Calculated properties

reaction Ru(acac)(CO)* → Ru(acac)* + CO* on Al-terminated RuAl(100), acac: acetylacetonate by harmonic transition-state theory on r2SCAN+rVV10//rev-vdW-DF2 (remark: the same calculation in rev-vdW-DF2 missed its lab check on barriers; the saddle has no imaginary mode on a rigid slab; the barrier may be too low, as DFT didn't follow the whole path) -> log10 k_fwd (s⁻¹) at 200 °C -14.1, log10 k_fwd (s⁻¹) at 300 °C -9.5, log10 k_fwd (s⁻¹) at 400 °C -6.3, 300 °C reverse rate constant per site at unit coverages, log10(k/s⁻¹) 3.8
intermetallic CuAl2 (space group I4/mcm, No. 140), free-standing [001] NW (diameter 0.65 nm), 11 atoms per unit cell, composition Al7Cu4 by PBEsol on rescaled r2SCAN geometries (remark: this method missed its lab check on elements' work functions; partly reconstructed from the ideal cut) -> Φ 4.04 eV
the gas-phase dissociative ionization e⁻ + CH2FBr → CH2F + Br⁺ + 2 e⁻ by ωB97M-V//ωB97X-D3(BJ) -> 0 K thermochemical threshold energy 14.59 eV
Ge dangling bond backed by two O and one Ge near the GeO2/Ge(001) interface (model 2), 1.1 Å into the amorphous GeO2 from interface 1, total charge 0, reaction: Ge• + H2 → Ge-H + H by r2SCAN (remark: one path at one site in one model; the products have a lower arrangement; only H's modes are counted; not checked against measurements) -> zero-point energy correction to the forward activation energy, with hydrogen -0.113 eV, ZPE correction to Ea,fwd with D in place of H -0.080 eV, zero-point contribution to the barrier of the back reaction with hydrogen -0.008 eV, ZPE correction to the reverse activation energy (D) -0.006 eV, ΔE_ZPE (reaction, H) -0.105 eV, zero-point vibrational energy (ZPVE) correction to the energy of reaction, deuterium case -0.074 eV
polar orthorhombic (Pca21) ZrO2, (001) film, 0% biaxial strain, homogeneous switching via Pbcm with O crossing the cation planes by RPA@r2SCAN on r2SCAN+rVV10 geometries (remark: not checked against measurements) -> ferroelectric switching barrier 146.4 meV per formula unit
Si (space group Fd-3m, No. 227), ordered substitutional alloy with C occupying 1/16 of the Si sites, neutral Si15C supercell, space group F-43m, uniaxial tension along [111], all other stress components relaxed by r2SCAN (remark: the structure may change to another form before the highest stress) -> lateral strain normal to both the tensile axis and [1-10] at 10.6% elongation -1.4 %, lateral strain normal to both the tensile axis and [1-10] at 11.2% elongation -1.4 %, lateral strain normal to both the tensile axis and [1-10] at 12.5% elongation -1.6 %, lateral strain normal to both the tensile axis and [1-10] at 15% elongation -1.6 %, lateral strain normal to both the tensile axis and [1-10] at 17.5% elongation -1.7 %, lateral strain normal to both the tensile axis and [1-10] at 18.8% elongation -1.7 %
Si2Cl6* dissociation to SiCl2SiCl3* + Cl* on Ni-terminated δ-Ni2Si(100) (cell axes ordered b < a < c) by rev-vdW-DF2 (remark: this method missed its lab check; the saddle is mainly another motion than the bond's breaking) -> transition-state energy relative to the adsorbed reactant 0.27 eV, transition-state energy relative to the gas-phase reactant -0.83 eV
HfCp2Me2 adsorbed on hydroxylated anatase TiO2(001), with 4.7 terminal OH per nm², coverage 0.78 × 10¹⁴ cm⁻², molecular state by r2SCAN+rVV10 (remark: the real surface's reconstruction is left out) -> adsorbate net charge from Bader analysis 0.04 e, vacuum energy level shift on adsorption -0.07 eV
Ru_i in amorphous Zn2SiO4, charge state q = +3, electron chemical potential at midgap, average over the cells' most stable sites by PBEsol on r2SCAN geometries (remark: not checked against measurements; a learned potential made the glass) -> solution energy referenced to bulk Ru 2.46 eV, E_sol vs. isolated Ru atom -5.30 eV
monoclinic HfO2 (space group P21/c), C on O's site next to S on O's site, charge 0, on the O site with 3 Hf at 2.04 to 2.14 Å and the O site with 4 Hf at 2.14 to 2.25 Å, atom: S with 1 C at 1.82 Å and 6 Hf at 2.51 to 3.04 Å, part of the defect by HSE06 ΔSCF on r2SCAN geometries (remark: such values missed their lab check, which had only other elements) -> ΔEB(S 2p) relative to S_O (q = 0) 1.63 eV
interstitial F in amorphous Ga2O3, charge -1, as a fluoride ion, with F bonded to Ga at 1.89 Å, Ga at 2.07 Å by r2SCAN (remark: a learned potential made the glass) -> highest harmonic LVM wavenumber of the defect in a rigid host 446 1/cm, atoms-in-molecules (AIM) charge on that fluorine atom -0.79 e
amorphous In-Ga-Zn oxide (In:Ga:Zn = 5:1:6), O atom (bonded to 3 In and 2 Zn; 2.49 Å from the defect) at interstitial H (charge +1; as a hydroxyl; nearest metals Zn at 2.2 Å, Zn at 2.5 Å, In at 2.6 Å, In at 2.7 Å and Ga at 2.9 Å) by LAK on r2SCAN geometries (remark: such values missed their lab check; a learned potential made the glass) -> ¹⁷O quadrupolar coupling constant C_Q -1.49 MHz
an isolated pair of neutral S and Ni atoms, lowest electronic state found by scalar-relativistic r2SCAN -> E_HOMO at R = 1.1 Å -5.43 eV, E_HOMO at R = 1.2 Å -5.67 eV, E_HOMO at R = 1.3 Å -5.81 eV, E_HOMO at R = 1.4 Å -5.88 eV, E_HOMO at R = 1.5 Å -5.91 eV, E_HOMO at R = 1.6 Å -5.92 eV
single Al adatom at an A-type step on Al(111) by transition-state theory on r2SCAN+rVV10 (remark: this method missed its lab check on barriers) -> ledge-diffusion hop rate per path along the step bottom at 25 °C 630000 s⁻¹, ledge-diffusion hop rate per path along the step bottom at 100 °C 1.6e+07 s⁻¹, ledge-diffusion hop rate per path along the step bottom at 250 °C 6.2e+08 s⁻¹, ledge-diffusion hop rate per path along the step bottom at 400 °C 4.8e+09 s⁻¹
pyridine adsorbed on bare NiSi(010), in the setting Pnma, whose b is the shortest axis, coverage 0.89 × 10¹⁴ cm⁻², molecular state by rev-vdW-DF2 (remark: may include a relaxation of the slab itself; the thin slab distorts; the surface is metastable, as it has a lower form) -> shortest bond length between an N atom of the adsorbate and an Si atom of the surface 1.83 angstrom
amorphous In-Ga oxide (In:Ga = 3:1), O atom (bonded to 3 In at 2.04 to 2.08 Å), defect-free, quenched sample 2 by r2SCAN (remark: such values missed their lab check; a learned potential made the glass) -> ¹⁷O quadrupolar coupling constant C_Q 5.00 MHz, quadrupolar asymmetry parameter ηQ 0.36
ionizing collision of an electron with a free IO molecule yielding O + I⁺ + 2e by ωB97M-V//ωB97X-D3(BJ) (remark: not checked against measurements) -> 0 K thermochemical threshold energy 12.48 eV
gas-phase ion-pair formation e⁻ + SnMe3(OH) → SnMe3⁺ + OH⁻ + e⁻ by PBE0-D3(BJ)//ωB97X-D3(BJ) (remark: not checked against measurements) -> 0 K thermochemical threshold energy 8.66 eV
gas-phase reaction HfI4 + Si(OH)(OSiH3)3 → Hf(OH)I3 + SiI(OSiH3)3, second reactant: a molecular model of a lone silanol; surface modeled: silica by transition-state theory with Eckart tunneling on ωB97M-V//ωB97X-D3(BJ) (remark: not checked against measurements; another of the model's groups binds in the highest saddle, which may lie too low) -> log10 P_rxn (per collision, T = 100 °C, high-pressure limit) -10.9, log10 P_rxn (per collision, T = 200 °C, high-pressure limit) -10.3, log10 P_rxn (per collision, T = 300 °C, high-pressure limit) -9.9, log10 P_rxn (per collision, T = 400 °C, high-pressure limit) -9.6
the gas-phase dissociation CrO2Cl(NH2) → CrO2(NH2) + Cl by B2GP-PLYP-D3(BJ)//ωB97X-D3(BJ) (remark: not checked against measurements; the double hybrid and the other functionals disagree; spin-contaminated) -> bond dissociation energy (BDE) at 0 K 5.49 eV
gas-phase reaction Si(nPr)(OMe)3 → Si(nPr)(OMe)2 + OMe by r2SCAN-D4//PBE0-D3(BJ) (remark: not checked against measurements) -> bond dissociation enthalpy (BDE) at 298 K 472.9 kJ/mol
In-Ga-Zn oxide (amorphous, 2:1:2 metal atomic ratio), In atom (bonded to 4 O; to 5 O without the defect; 3.95 Å from the defect) at interstitial H (charge -1; as H on metal; nearest metals Zn at 1.6 Å, In at 2.1 Å, Zn at 2.5 Å, Ga at 2.5 Å and Zn at 3.2 Å) by HSE06 on r2SCAN geometries (remark: such values missed their lab check, which had only other elements; a learned potential made the glass; usually not the lowest form at this charge; includes a lasting rearrangement of the glass) -> QCC C_Q for In-115 281 MHz
reaction Mo((CH3)3CN)2(N(CH3)2)2* → Mo((CH3)3CN)2(N(CH3)2)* + N(CH3)2* on Mo(110) precovered with 4.6 O per nm², slab cell with a surface area of 1.75 nm² by harmonic transition-state theory on optB88-vdW//rev-vdW-DF2 (remark: the same calculation in rev-vdW-DF2 missed its lab check on clean surfaces' barriers; may be too fast, as any rise to the separated fragments isn't counted) -> log10 k_fwd (s⁻¹) at 200 °C 7.3, log10 k_fwd (s⁻¹) at 300 °C 8.3, log10 k_fwd (s⁻¹) at 400 °C 9.1, log10 of the probability of reaction per impinging gas molecule at 300 °C, provided the layer does not block it 0.0
neutral B atom interacting with a neutral Fe atom in vacuum, lowest-energy state found, classical scattering from the repulsive branch, as a function of c.m. collision energy by scalar-relativistic ωB97M-V (remark: not checked against measurements) -> momentum transfer cross-section σmt at a collision energy of 100 eV 1.73 Å², momentum transfer cross-section σmt at a collision energy of 300 eV 0.982 Å², momentum transfer cross-section σmt at a collision energy of 1000 eV 0.431 Å², momentum transfer cross-section σmt at a collision energy of 3000 eV 0.174 Å²
electron-impact ion-pair formation from gas-phase GeF2(NH2)2 yielding GeF2(NH2)⁺ and NH2⁻ by CCSD(T)//ωB97X-D3(BJ) (remark: not checked against measurements) -> 0 K thermochemical threshold energy 11.62 eV
gas-phase dissociation Rh(MeCp)(cod)⁺ → Rh(cod)⁺ + MeCp, cod: 1,5-cyclooctadiene by ωB97M-V//ωB97X-D3(BJ) (remark: not checked against measurements) -> fragmentation energy at 0 K 3.46 eV
MoP (molybdenum phosphide) (space group P-6m2, No. 187), free-standing [0001] NW (diameter 1.56 nm), 42-atom Mo21P21 repeat unit, axial transport at 300 K by r2SCAN (remark: not checked against measurements; magnetic here, unlike the bulk, perhaps spuriously; functionals differ widely on its moments; its moments gain little, and may vanish with more k-points; the k-mesh may miscount a channel) -> Sharvin conductance 10.2 G₀, ballistic conductance normalised to cross-sectional area 0.414 ×10¹⁵ S/m², ratio of ballistic conductance per cross-sectional area to that of the bulk 0.563, bulk-normalized conductivity (CRTA, same τ as bulk) 0.253, majority-spin fraction of the ballistic conductance 52 %
ZnO:Sr (25 cat%), layered hexagonal structure with the layers fixed flat, cell and ions relaxed to zero stress, single Zn36Sr12O48 SQS cell by r2SCAN (remark: not checked against measurements) -> lattice constant a 3.579 angstrom, unit-cell dimension along the c axis 4.816 angstrom
gas-phase dissociation GaMeCl → GaCl + CH3 by CCSD(T)//ωB97X-D3(BJ) (remark: not checked against measurements) -> bond dissociation energy (BDE) at 0 K 0.81 eV
third transition state of the Si-O bond rupture mechanism in the wet etching of SiO2 by aqueous HF2⁻ (cluster model Si(OH)F2-OSiH3), 2 further explicit waters, etchant at 1 mol/L, associative path; at this point: 3 H transfers by ωB97M-V/SMD//B3LYP-D4 -> WBI(Si–O_leaving) 0.49, central Si atomic charge (IAO) 1.95 e, IAO-derived partial atomic charge on the O being displaced -0.99 e
amorphous Si3N4 with 4.3 NH2 and 4.3 NH per nm², full inhibitor layer of pyrrole (bound by pyrrole → C4H4N* + H*, opening a bond of the surface), 1.16 nm² cell, 1.7 molecules per nm² by HSE06-D3(BJ)//r2SCAN+rVV10 (remark: r2SCAN+rVV10 missed its lab check on layers' densities and losses; one more molecule would fit; one patch of a glass that a learned potential made; sensitive to the site; the slab has a lower form; this layer may not form) -> average reaction energy per molecule -1.55 eV, ΔEr of re-attaching the weakest-held molecule -1.13 eV
SiO2 on pseudomorphic Si0.75Ge0.25(001) with the in-plane lattice constant of Si, Si dangling bond (backed by two Si and one Ge, a centre of the Pb family) near the interface, 0.9 Å into the Si0.75Ge0.25 from interface 1, total charge 0, reaction: Si-H + HCl → Si-Cl + H2 by r2SCAN+rVV10 + transition-state theory with a kT/h prefactor (remark: one path at one site in one model; not checked against measurements) -> log10(kf/s⁻¹) with zero-point energy correction at 125 °C 2.8, log10(kf/s⁻¹) with zero-point energy correction at 400 °C 7.2, common logarithm of the zero-point-corrected back-reaction rate in s⁻¹ at 125 °C -8.6, common logarithm of the zero-point-corrected back-reaction rate in s⁻¹ at 400 °C 0.4